DFT results

PBEsol gives LiSnCl₃ (Pm, monoclinic) a me* of 0.71 m_0.
rev-vdW-DF2 predicts that Sb₄S₃Se₂Te (P3m1, trigonal) has a me* of 0.20 m_0.
PBEsol gives LaInS₂ (R-3m, rhombohedral) (under 0.5 GPa pressure) a me* of 1.12 m_0.
r2SCAN+rVV10 gives CaMn₂NbO₆ (P1, triclinic) (remark: doubtful) a me* of 3.71 m_0.